DFT results

PtNiCu$_6$ (space group P4/mmm) was studied in PET-OMat-S (machine-learned potential), where its C44 equals 90.40 GPa, its Poisson's ratio (Voigt–Reuss–Hill average) equals 0.343, its longitudinal sound speed in the polycrystalline material equals 4.711 km/s, its aggregate shear-wave velocity V$_S$ equals 2.303 km/s and its Debye temperature Θ$_D$ from the average sound velocity equals 334.8 K.